Computed values

With HSEsol, we obtain for the (110) NiRhMg4 surface [P4/mmm, #123] (4.4 Å film) an electronic DOS in a window of about ±0.2 eV centered on the Fermi energy of 0.449 states/eV per atom. Calculations on Al2MgTe4 [Ama2, #40] with MGGAC yield a directional harmonic mean hole mass ⟨1/mh*⟩⁻¹ of 0.751 m_e. Calculations on the (110) Fe5Cr4 surface [I4/mmm, #139] (11.8 Å film) with GGA-PBEsol yield an electronic DOS in a window of about ±0.2 eV centered on the Fermi energy of 1.055 states/eV per atom, a near-EF spin polarization of 3.52 % and a largest single-site spin moment (m_max) of 2.418 μ_B. With HSE06, we obtain for the (10-10) In3Cu2Y3 surface [P-62m, #189] (6.5 Å film) (remark: doubtful: it includes the strain energy of another functional's geometry) a γ_surf of 1.37 J/m2. With PET-OMat-S (machine-learned potential), we obtain for CuNiTa [P-6m2, #187] a ΔHf of -0.11 eV atom⁻¹. Calculations on S substituting for Te (site 2 of 3) in SbTe [P-3m1] (1 in 24) with optB88-vdW (remark: doubtful) yield an energy of substitution of -0.24 eV. With HSE06, we obtain for a neutral Ga vacancy (V_{Ga}) (4-fold site) in Al4Ga3InCa2 [P-4m2, #115] (40-atom cell, from the pure elements) (remark: doubtful: it includes the strain energy of another functional's geometry) an E_f of 0.72 eV. With HSE03, we obtain for the (010) InIr surface [C2/m, #12] (8.9 Å film) a calculated bandgap energy of 0.00 eV.